* NbW2MoS8 in P-6m2, neutral W interstitial, 36-atom cell: r²SCAN+rVV10 (remark: doubtful: the cells may differ in a second way, such as a distortion that only some of them made, so their differences needn't come from the stated change) largest shift of a host atom 1.429 Å
* rock salt lanthanum arsenide in Fm-3m, neutral interstitial O atom (O_i), in the lanthanum-rich limit, using a cell of 32 atoms: DFT-PBE formation energy -2.18 eV
* Sb2Se3 in Pnma, sheet, 2 layers: HSE06+D3(BJ) computed smallest direct gap 1.355 eV [experiment: bulk Sb2Se3 (orthorhombic, Pnma): smallest direct gap = 1.17 eV (298 K)]
* (11-20)-oriented Al4AgCo surface in R-3m, thickness t = 8.3 Å: AM05 (remark: doubtful: it includes the strain energy of another functional's geometry) surface energy 1.41 J/m²
* Hf3ZrN4 in Imm2, (100) surface, 6.2 Å film: DFT-PBE (remark: doubtful: it includes the strain energy of another functional's geometry) surface energy 2.71 J/m²
* (001)-oriented monoclinic silver(I,III) oxide surface, thickness t = 8.1 Å: DFT (r2SCAN) surface energy 0.90 J/m²
* (110)-oriented B2 FeCo surface in Pm-3m, thickness t = 6.0 Å: DFT-PBE work function 4.66 eV
* MoWN2 in P3m1: DFT-PBE (remark: doubtful: it includes the strain energy of another functional's geometry) formation energy -0.30 eV per atom
* SnGeSe2 in Pmc21, two-dimensional structure, layer count 3: DFT-PBE (remark: doubtful) electron affinity 4.26 eV
* RbAuI3 in C2/m, (100) surface, 11.7 Å film: DFT (r2SCAN) ionization potential 5.38 eV
* Si7Ge in Cm, Al substituting for Si (Al_Si) (site 5 of 7), 3.57% Al substitution: DFT (r2SCAN) lattice constant a 14.43 Å, lattice constant b 3.864 Å, lattice constant c 6.650 Å, mean distance from the doped site to its 4 nearest neighbours 2.424 Å, change in volume per atom 0.819 %
* SnAgAu2 in Fm-3m: PET-OMat-S (machine-learned potential) volume 19.8 Å³ per atom